Within r2SCAN, Sr4TeSe3 (R-3m) is found to have a density of 4.569 g/cm³, a mean distance to the nearest neighbour of 3.174 Å, a lattice constant a of 4.509 Å, a lattice constant c of 44.28 Å and a mean distance from the Sr site to its 6 nearest neighbours of 3.192 Å.
In2BAlAs4 (No. 160) was studied in r2SCAN, where its density equals 5.036 g/cm³, its mean distance to the nearest neighbour equals 2.368 Å, its lattice constant a equals 4.025 Å, its lattice constant c equals 39.98 Å and its mean distance from the B site to its 4 nearest neighbours equals 2.318 Å.